| formula | symmetry | system | method | remark | result |
|---|---|---|---|---|---|
| Al2Co4NbTi | #115 | Ag atom occupying a Ti lattice site, sublattice concentration 1/4 | OFR2 | doubtful: it includes the strain energy of another functional's geometry | ΔE_sub 1.37 eV |
| BiZnO3 | #2 | - | DFT-HSE06 | doubtful | calculated maximum bandgap in the neighbourhood of the Fermi energy 2.194 eV |
| Ru3TaGe2 | #123 | (101) face, 11.4 Å thick layer | DFT-HSE06 | - | calculated energy band gap 0.00 eV |
| Ga3Co4Ge | #123 | (110) face, 10.0 Å thick layer | PET-OMat-S (machine-learned potential) | - | γ_surf 1.07 J m-2 |
| Rh3BaGe2 | #191 | - | DFT-r2SCAN | doubtful | density of states N(E) averaged over approximately EF ± 0.4 eV 0.366 states/eV per atom |
| Ir5Ge7 | #107 | Ru atom occupying an Ir lattice site (5-fold site), sublattice concentration 1/15 | vdW-DF-cx | doubtful: it includes the strain energy of another functional's geometry | ΔE_sub 0.23 eV |
| TiS3 (titanium trisulfide) | #11 | Mn atom occupying a S lattice site (site 1 of 3), sublattice concentration 1/24 | r2SCAN+rVV10 | - | ΔE_sub 0.45 eV |
| Ni8PdPtFe2 | #123 | neutral vacant Ni site (site 3 of 3), 48-atom host supercell | DFT-r2SCAN | - | average outward displacement of the defect's nearest neighbors -0.021 Å; maximum atomic displacement in the host lattice 0.080 Å |
| Ir6NbTi5 | #71 | neutral vacant Ir site (next to 5 Ir, 2 Nb and 6 Ti), 24-atom host supercell | DFT-r2SCAN | - | average outward displacement of the defect's nearest neighbors -0.036 Å; maximum atomic displacement in the host lattice 0.171 Å |
| Pd2ZrSi2 | #36 | - | DFT-PBEsol | - | Debye temperature derived from elastic moduli 402.3 K |
| CrTi2ZrN4 | R3m | C substituting for N (next to 3 Cr and 3 Ti), 1 in 16 | DFT-r2SCAN | - | ΔE_sub 1.51 eV |
| Zr2Se3Te | Cc | sheet, 2 layers | r2SCAN+D3(BJ) | - | ionisation energy 5.51 eV |
| MgAgAs-type PtTiGe | - | Zn atom occupying a Ti lattice site, sublattice concentration 1/8 | DFT-HSE06 | - | calculated maximum bandgap in the neighbourhood of the Fermi energy 1.161 eV; calculated ε(lowest unoccupied) − ε(highest occupied) 0.000 eV |
| NiPtSr6 | #163 | Pd atom occupying a Pt lattice site, sublattice concentration 1/4 | DFT-HSE06 | - | ΔE_sub 0.60 eV |
| TiSc4N5 | #139 | - | PET-OMAD-S (machine-learned potential) | - | formation energy from the elements -2.07 eV/atom |
| AlZnCa6 | #12 | neutral vacant Ca site (12-fold site), 32-atom supercell, elemental reference states | DFT-r2SCAN | - | ΔEf 1.16 eV |
| La4SbP2Se | #10 | neutral Se on the P site (site 1 of 2), 32-atom supercell, elemental reference states | DFT-HSE06 | doubtful: it includes the strain energy of another functional's geometry | ΔEf -0.92 eV |
| In3Te | #62 | (001) face, 12.9 Å thick layer | BEEF-vdW | doubtful: it includes the strain energy of another functional's geometry | γ_surf 0.25 J m-2 |
| InNi4Pd | #216 | - | DFT (LDA) | - | formation energy from the elements -0.10 eV/atom |
| LaAuInGa2 | Imm2 | (100) surface, 6.5 Å film | DFT-PBEsol | - | γ_surf 1.06 J m-2 |
| ZrHfN2O | #107 | - | DFT-PBEsol | - | second-order elastic constant C33 273.1 GPa; second-order elastic constant C44 19.29 GPa; Voigt-Reuss-Hill Poisson ratio ν_VRH 0.383; isotropic aggregate VP 5.984 km s⁻¹; transverse sound velocity vt of the polycrystalline aggregate 2.607 km s⁻¹; Debye temperature derived from elastic moduli 338.8 K |
| ordered Hf0.5Ti0.5VO4 | #65 | (100) face, 9.7 Å thick layer | DFT-PBEsol | - | E_vac − EF 5.95 eV |
| NiIrO4 | #109 | (110) face, 8.8 Å thick layer | DFT (LDA) | - | E_vac − EF 6.62 eV |
| GaIn5TeSe5 | #156 | Cd atom occupying a Ga lattice site, sublattice concentration 1/4 | PBEsol+D3(BJ) | doubtful: the moment doesn't fit the electron count, so bands are partly filled on this k-mesh | net magnetic moment of the simulation cell (spin only) 0.684 μB; largest local spin magnetic moment μ_spin 0.044 μB |